gas-phase ligand exchange ScCp2Cl + Si2H6 → ScHCp2 + SiH3SiH2Cl / ωB97X-D3(BJ) / reaction entropy at 298 K and 1 bar: 13.4 J/(mol K) / zero-point contribution to the reaction enthalpy: -4.7 kJ/mol
α-cristobalite SiO2(101) with 4.9 single silanols per nm², band of the Hf-O stretch of O bonded to Ga and Hf (mixed with the Ga-O stretch of O bonded to Ga and Hf; one mode per cell) at the reacting site after the step Ga-O-H* + HfCl4 → Ga-O-HfCl3* + HCl (earlier: GaMe3 binds at O-H and loses Me as CH4, then H2O replaces the grafted group's Me with OH, releasing CH4 (twice)), 1.6 nm² cell / GGA-PBEsol (remark: not checked against measurements; another conformer than in r2SCAN+rVV10; the product may have lower forms) / infrared intensity (per cell, field normal to the surface): 190 km/mol
oxidation of the Ga–P bond in the GaP cluster model Ga(OH)₂(H₂O)-PH₂ by H₂O₂ in aqueous solution, 3 additional explicit water molecules, 1 M etchant, stepwise oxidation / ωB97M-V/SMD//B3LYP-D4 (remark: this method missed its lab check; includes the metal's uptake of water; the metal may hold too few waters) / electronic energy of the first transition state relative to the separated reactants (Ga-O forms and 2 H transfers): -11.8 kJ/mol / electronic energy of the first intermediate relative to the separated reactants (with the bond whole and a new group other than water on the metal): -65.5 kJ/mol / electronic energy of the second transition state relative to the separated reactants (H transfer): 20.9 kJ/mol / electronic energy of the second intermediate relative to the separated reactants (with the bond whole and a new group other than water on the metal): -40.2 kJ/mol
elementary step HCOOH* ⟶ CHOH* + O* on a Ru(0001) surface precovered with 2,3-dimethylbutadiene at 1.3 nm⁻², 1.59 nm² cell, dmbd: 2,3-dimethylbutadiene / r2SCAN+rVV10//rev-vdW-DF2 (remark: not checked against measurements; an adsorbed state may be short-lived) / reaction energy (each species adsorbed separately): -0.77 eV